Crystal  System  Theory  Remark  Result
amorphous In-Ga-Zn oxide (In:Ga:Zn = 3:1:1)  14 Ga atoms, defect-free, quenched sample 4  r2SCAN  not checked against measurements; a learned potential made the glass  standard deviation of the initial-state Ga 1s core-level shift across atoms 0.28 eV; lowest Ga 1s binding energy relative to the mean over Ga atoms (initial state) -0.62 eV; most positive initial-state Ga 1s chemical shift from the average binding energy of these gallium atoms 0.52 eV
the aqueous cleavage of the Si-Si bond of SiH2(OH)-SiH(SiH3)2 (a cluster model of silicon) by HF  3 further explicit waters, etchant at 1 mol/L, associative path  ωB97M-V/C-PCM//B3LYP-D4  this method missed its lab check  largest free energy barrier at 25 °C measured from the reactants or any preceding minimum 77.1 kJ mol⁻¹; log10 of the Eyring rate constant per bond (s⁻¹) at 25 °C and 1 M etchant -0.7